First-principles data

- the aqueous equilibrium [Zr(OH)4(H2O)2] + C4H6O5 ⇌ [Zr(C4H4O5)(OH)2(H2O)2] + 2 H2O, ligand, in any protonation state: L-malate: r²SCAN-D4/SMD//B3LYP-D4 with no outer waters (remark: not checked against measurements, and ωB97M-V/SMD's mean absolute error on binding constants is 9.3 log units) log_10 K (25 °C) 9.6
- reaction of [SiO2(OH)2]²⁻ with C9H7NO in water to give [SiO2(C9H6NO)(OH)]²⁻ and H2O, ligand, in any protonation state: 8-hydroxyquinolinate: ωB97M-V/SMD//B3LYP-D4 with 12 explicit outer waters (remark: not checked against measurements, and ωB97M-V/SMD's mean absolute error on binding constants is 2.5 log units) log_10 K (25 °C) 2.3, standard Gibbs free energy change for the reaction at 25 °C -13.3 kJ/mol
- reaction of [Hf(OH)6]²⁻ with C6H6O3 in water to give [Hf(C6H5O3)(OH)5]²⁻ and H2O, ligand, in any protonation state: maltolate: r²SCAN-D4/SMD//B3LYP-D4 with 12 explicit outer waters (remark: not checked against measurements, and ωB97M-V/SMD's mean absolute error on binding constants is 2.5 log units; a structure keeps a stray imaginary mode) log_10 K (25 °C) 5.5
- [Sn(C2H3O2)(OH)3(H2O)2](aq) + C2H4O2(aq) = [Sn(C2H3O2)2(OH)2(H2O)2](aq) + H2O, ligand, in any protonation state: acetate: r²SCAN-D4/SMD//B3LYP-D4 with no outer waters (remark: not checked against measurements, and ωB97M-V/SMD's mean absolute error on binding constants is 9.3 log units) log_10 K (25 °C) 2.6
- reaction of [Ge(OH)5]⁻ with C6H6O3 in water to give [Ge(C6H5O3)(OH)4]⁻ and H2O, ligand, in any protonation state: maltolate: LC-ωPBE-D3(BJ)/SMD//B3LYP-D4 with no outer waters (remark: not checked against measurements, and ωB97M-V/SMD's mean absolute error on binding constants is 9.3 log units) log_10 K (25 °C) 1.9
- [Ru(OH)4(H2O)2](aq) + H3PO4(aq) = [Ru(H2PO4)(OH)3(H2O)2](aq) + H2O, ligand, in any protonation state: phosphate: ωB97M-V/C-PCM//B3LYP-D4 with no outer waters (remark: not checked against measurements, and ωB97M-V/SMD's mean absolute error on binding constants is 9.3 log units) log_10 K (25 °C) 10.1
- ligand substitution in aqueous medium ([Pt(OH)4(H2O)2] + C2H8N2 ⇄ [Pt(C2H8N2)(OH)4] + 2 H2O), ligand, in any protonation state: ethylenediamine: PBE0-D3(BJ)/SMD//B3LYP-D4 with no outer waters (remark: not checked against measurements, and ωB97M-V/SMD's mean absolute error on binding constants is 9.3 log units) log_10 K (25 °C) 30.8
- reaction of [TeO(H3SiO4)(OH)4]⁻ with H4SiO4 in water to give [TeO(H3SiO4)2(OH)3]⁻ and H2O, ligand, in any protonation state: silicate: ωB97M-V/SMD//B3LYP-D4 with 12 explicit outer waters (remark: not checked against measurements, and ωB97M-V/SMD's mean absolute error on binding constants is 2.5 log units) log_10 K (25 °C) 1.8, standard Gibbs free energy change for the reaction at 25 °C -10.2 kJ/mol